Formula; System; Theory; Remark; Result
a-Al2O3/a-In3GaZn2O8 interface with a nearby indium vacancy; within non-crystalline In3GaZn2O8, 2.3 Å from interface no. 1; HISS; "one site in one model; a metastable level in HSE06; the glass itself may hold the carrier; includes a wider rearrangement of the stack; the same calculation in HSE06 missed its lab check"; "transition level above valence band of amorphous In3GaZn2O8 (-1/-2) 2.74 eV; transition level above valence band of amorphous In3GaZn2O8 (-2/-3) 2.51 eV"
V_O–S complex near the a-HfO2/a-In3GaZn2O8 interface; within non-crystalline HfO2, 0.1 Å from interface no. 1; HISS; "one site in one model; a metastable level in HSE06; the glass itself may hold the carrier; includes a wider rearrangement of the stack; the same calculation in HSE06 missed its lab check"; "transition level above valence band of amorphous In3GaZn2O8 (+4/+3) 2.28 eV; transition level above valence band of amorphous In3GaZn2O8 (+2/+1) 2.86 eV"